With HSE06 on r²SCAN geometries, we obtain for an O atom (bonded to 2 Ga and 1 Zn; 3.11 Å from the defect) at an O vacancy holding one H (charge +1; as H on metal; the missing O was bonded to 1 Ga and 2 Zn; nearest metals Ga at 1.6 Å, Zn at 2.0 Å, Zn at 2.1 Å, Zn at 3.4 Å and Ga at 3.6 Å) in low-density a-InGaZnO4 model with ρ = 5.24 g·cm⁻³ (remark: such values missed their lab check; a learned potential made the glass) a ¹⁷O quadrupolar coupling constant C_Q of 4.27 MHz.